Computed values

MACE-MPA-0 (machine-learned potential) predicts that a P-on-N substitution (next to 1 Al, 2 Ga and 1 Sc) in ordered Sc$_{0.25}$Ga$_{0.5}$Al$_{0.25}$N (Amm2, No. 38) (site fraction 1/16) has an energy of substitution of 2.28 eV.
HSE06 hybrid DFT predicts that an Al-on-In substitution in GaInBAs$_3$ (Imm2, No. 44) (site fraction 1/5) has an energy of substitution of -0.86 eV.